First-principles data

C on Si's site near the interface of SiO2 on the polar faces of 4H-SiC (model 3), 1.7 Å into the amorphous SiO2 from interface 1, the Si face, (0001), of 4H-SiC against SiO2, at a site bonded to 4 O by r2SCAN meta-GGA (remark: one site in one model; shallow levels aren't counted) → stable charge across the gap of 4H-SiC 0.00 e